DFT results

formula; case; method; remark; calculated undoped band-gap energy Eg0 [eV]
2H-MoTe₂:F (P63/mmc, [F] = 2.6×10²⁰ cm⁻³, 1% of Te sites); bulk vdW solid, neutral dopant array, undoped-host lattice parameters from r2SCAN+rVV10, site point group m, SOC off; r²SCAN on r²SCAN+rVV10 geometries; not checked against measurements; 0.878